Simulation summary

Crystal  Case  Method  Remark  Result
Cl-doped rutile GeO₂ (P42/mnm) with 3.12% of the O sites substituted (2.2×10²¹ cm⁻³)  periodic array of neutral dopants, at the undoped r2SCAN lattice, no spin-orbit coupling  DFT-r2SCAN  the same calculation in HSE06 missed its lab check  theoretical change in the band gap (undoped host with as many electrons in jellium) 0.002 eV; rise of the absorption edge (undoped host with as many electrons in jellium) 1.876 eV; optical effective mass (undoped host with as many electrons in jellium) 0.556 m_e; unscreened plasma energy (undoped host with as many electrons in jellium) 2.36 eV
TiCl₃(NCO) → TiCl₃ + NCO (gas phase)  -  CCSD(T)//ωB97X-D3(BJ)  not checked against measurements; some of this molecule's thresholds have a large triples correction  bond dissociation energy at 0 K 4.20 eV
interstitial oxygen close to the interface of SiO₂ with the (11̄00) face of 4H-SiC  0.1 Å into the amorphous SiO2 from interface 2, bonded to 1 C + 2 Si at charge +2, bonded to 2 Si at charge -2  HISS  one site in one model; shallow levels aren't counted; its rebonding leaves an atom further out short of a bond; its depth differs with its charge  stable charge with the Fermi level at the VBM of 4H-SiC 2 e; stable charge with the Fermi level at the CBM of 4H-SiC -2 e
amorphous Ga-Zn oxide (Ga:Zn = 2:1)  O atom (bonded to 2 Ga and 1 Zn; 3.03 Å from the defect) at an O vacancy with one H 2.3 Å away (charge -1; as H on metal; the missing O was bonded to 2 Ga and 1 Zn; the metals nearest to the vacant site are Zn at 1.2 Å, Ga at 1.7 Å, Ga at 2.5 Å, Ga at 3.0 Å and Ga at 3.1 Å)  LAK on r2SCAN geometries  such values missed their lab check; a learned potential made the glass; metals trap two of the electrons  quadrupole coupling C_Q of ¹⁷O 5.17 MHz